First-principles data

When Pt2Ni2CuRu3 (space group Fmmm) (-2% (001) biaxial strain) is calculated with PBEsol, the lattice parameter a is 7.154 Å, the lattice constant b is 7.232 Å, the cell length c is 7.845 Å, the calculated density is 14.31 g/cm3, the average distance from each atom to its closest neighbor is 2.543 Å and the minimum distance from Ru to its nearest neighbors is 2.543 Å.
We ran r2SCAN on SiGe4C (space group I-4m2) (under 3 GPa pressure) and found that its lattice parameter a is 3.679 Å, its cell length c is 15.82 Å, its calculated density is 5.129 g/cm3, its average distance from each atom to its closest neighbor is 2.219 Å and its average of the 4 shortest interatomic distances from the Si site is 2.320 Å.